Ge₈Mo₃V (Immm) / r2SCAN / mean distance from V to its 10 nearest neighbours: 2.686 Å
MnVCo4Sn6 (Immm) / r2SCAN / mean distance from V to its 10 nearest neighbours: 2.706 Å